hybrid DFT (HSE06) gives a neutral Ga interstitial in Ca2Ga7Ge (P-4m2) (30-atom cell, from the pure elements) (remark: doubtful: it includes the strain energy of another functional's geometry) an E_f of 2.36 eV.
PET-OMat-S (machine-learned potential) predicts that a neutral Ta-on-Ni antisite in Ta3Ni2 (I4/mmm) (25-atom cell, Ta-rich) has an E_f of 0.76 eV.
LAK predicts that a neutral interstitial H atom in hexagonal AuCoO₂ (P6₃/mmc, hexagonal) (32-atom cell, from the pure elements) (remark: doubtful: it includes the strain energy of another functional's geometry) has an E_f of 1.55 eV.
DFT (LDA) predicts that a neutral H interstitial in BaRh2Si9 (P-1) (48-atom cell, from the pure elements) (remark: doubtful: it includes the strain energy of another functional's geometry) has an E_f of 0.22 eV.
hybrid DFT (HSE06) gives a neutral H interstitial in Ti3WMo2B4 (Amm2) (30-atom cell, from the pure elements) (remark: doubtful: it includes the strain energy of another functional's geometry) an E_f of -0.16 eV.
hybrid DFT (HSE06) gives a neutral Pt vacancy (site 1 of 3) in monoclinic Pt₅PdGe₂Si (Cm, monoclinic) (27-atom cell, from the pure elements) (remark: doubtful: it includes the strain energy of another functional's geometry) an E_f of 0.80 eV.
r2SCAN+rVV10 gives a neutral Bi vacancy in rhombohedral Sr₃Bi₂ (R-3c, rhombohedral) (30-atom cell, Bi-rich) (remark: doubtful: it includes the strain energy of another functional's geometry) an E_f of 3.48 eV.
r2SCAN-L gives a neutral interstitial H atom in tetragonal YGa₂Sb (P4/mmm, tetragonal) (32-atom cell, from the pure elements) (remark: doubtful: it includes the strain energy of another functional's geometry) an E_f of 1.09 eV.
DFT (r2SCAN) gives neutral interstitial Os in trigonal BaOsFeO₆ (P312, trigonal) (27-atom cell, from the pure elements) (remark: doubtful: the reference from which the result counts may be unsound) an E_f of 0.53 eV.
rVV10 gives a neutral Cl interstitial in WCl4 (C2/m) (40-atom cell, Cl-rich) an E_f of 0.88 eV.
rev-vdW-DF2 gives a neutral Ga interstitial in In3Ga2AlAs6 (Pm) (24-atom cell, from the pure elements) (remark: doubtful: it includes the strain energy of another functional's geometry) an E_f of 2.18 eV.
optB88-vdW gives a neutral Sb-on-Ga antisite defect (next to 2 P and 2 Sb) in monoclinic In₃Ga₃P₂Sb₄ (Cm, monoclinic) (36-atom cell, from the pure elements) (remark: doubtful: it includes the strain energy of another functional's geometry) an E_f of 1.11 eV.